Compound	Symmetry	Method	Remark	Energy of mixing from CaAgAs and CaAgP in the P-62m structure [meV/atom]
Ca3Ag3As2P	P-62m	HSE06	doubtful: it includes the strain energy of another functional's geometry	7.116